Task: estimate the DFT-HSE06 result for hexagonal YAgSi in #194.
Answer: minimum optical phonon frequency ω_min at the Γ point (imaginary modes negative) -110.0 cm-1

Task: estimate the EAM (force field) result for rhombohedral AgTi4 in #166.
Answer: minimum optical phonon frequency ω_min at the Γ point (imaginary modes negative) 51.18 cm-1

Task: estimate the DFT-PBEsol result for tetragonal Co2AuSn in #123.
Answer: minimum optical phonon frequency ω_min at the Γ point (imaginary modes negative) 93.67 cm-1

Task: estimate the vdW-DF result for tetragonal copper selenophosphate in #121.
Answer: minimum optical phonon frequency ω_min at the Γ point (imaginary modes negative) 36.27 cm-1

Task: estimate the PET-OMat-S+D3(BJ) (machine-learned potential) result for gray arsenic (ε_biax = -1.2% in the (0001) plane).
Answer: minimum optical phonon frequency ω_min at the Γ point (imaginary modes negative) 177.0 cm-1

Task: estimate the MACE-MPA-0 (machine-learned potential) result for tetragonal Ta8In in #139.
Answer: minimum optical phonon frequency ω_min at the Γ point (imaginary modes negative) 57.29 cm-1

Task: estimate the PET-OMat-S (machine-learned potential) result for hexagonal Hf4NiGaN2 in #187.
Answer: minimum optical phonon frequency ω_min at the Γ point (imaginary modes negative) 51.17 cm-1

Task: estimate the DFT-PBEsol result for YbGa2P2 in P-3m1.
Answer: minimum optical phonon frequency ω_min at the Γ point (imaginary modes negative) 93.86 cm-1

Task: estimate the DFT (LDA) result for rhombohedral thallium hexafluoroantimonate in #148.
Answer: minimum optical phonon frequency ω_min at the Γ point (imaginary modes negative) 61.17 cm-1

Task: estimate the DFT-PBEsol result for M'-type yttrium tantalate.
Answer: minimum optical phonon frequency ω_min at the Γ point (imaginary modes negative) 119.7 cm-1, average ε∞ 4.723 and direction-averaged n(0) 2.173

Q: What does MACE-MPA-0 (machine-learned potential) give for tetragonal Zr3Ru2Cu in #123?
A: The minimum optical phonon frequency ω_min at the Γ point (imaginary modes negative) is 59.70 cm-1.

Task: estimate the SevenNet-l3i5+D3(BJ) (machine-learned potential) result for monoclinic ordered Zn2Sn0.5Ge0.5O4 in #12.
Answer: minimum optical phonon frequency ω_min at the Γ point (imaginary modes negative) 72.01 cm-1